First-principles data

crystal, space group, case, observed, functional, remark, result
CoPtAgAl, P4mm, -, -, DFT-PBE, without LO-TO splitting, highest zone-center phonon frequency 271 cm⁻¹
Zn3SeTe2, P3m1, -, -, PBE+D3, -, bulk modulus 52 GPa
K2Na3F5, "I4/mmm, tetragonal", -, -, DFT-PBEsol, -, mean electron effective mass 0.58 electron masses
Bi2RuFeO6, R3, -, -, MACE-MPA-0 (machine-learned potential), without LO-TO splitting, highest zone-center phonon frequency 394 cm⁻¹
CaCrMoO6, P312, -, -, DFT-PBEsol, -, formation energy -2.3 eV per atom
Pb2MgS2Se, P3m1, on the lattice of Pb2CdS2Se, -, DFT-PBEsol, without LO-TO splitting, highest zone-center phonon frequency 259 cm⁻¹
BeY3PS4, "P-43m, cubic", (001)-plane biaxial strain: -4.5%, -, PET-MAD-S 1.6 (machine-learned potential), -, "energy relative to the unstrained cell 26.47 meV/atom; mean in-plane stress, positive in tension -4.257 GPa"
Ba2Co3AgO6, "Fmmm, orthorhombic", -, -, DFT-r2SCAN, -, net magnetic moment 0.0 μB per atom
LiNbO3, R3m, -, "LiNbO3 (R3c): smallest direct gap = 3.9 eV (single crystal, 298 K, direct transition)", B3LYP, -, calculated smallest direct gap 5.472 eV
In4Ga2P3Sb3, Cm, +1.6% biaxial strain in the (001) plane, -, LAK, -, "energy relative to the unstrained cell 4.347 meV/atom; mean in-plane stress, positive in tension 1.477 GPa"
LiBeAs, P4/nmm, +1.5% biaxial strain in the (110) plane, -, HSE06@PBE, -, calculated smallest direct gap 1.947 eV
CSi7, "Pmm2, orthorhombic", at 2 GPa, -, GFN1-xTB (tight binding), -, volume 18 Å³ per atom
KIn2CP, "P4mm, tetragonal", -, -, LAK, doubtful: it includes the strain energy of another functional's geometry, formation energy 0.3 eV per atom
Cd3In, "Pm-3m, cubic", -, -, MACE-MPA-0 (machine-learned potential), -, lowest optical phonon at the zone centre (negative if imaginary) 56.76 cm⁻¹
InGaSe2, -, "sheet, +1.5% biaxial strain in its plane", -, HSE06+D3(BJ), -, calculated smallest direct gap 2.345 eV
TaMoS2Se2, "P3m1, trigonal", (0001)-plane biaxial strain: -4.5%, -, SCAN, -, calculated band gap 0.0 eV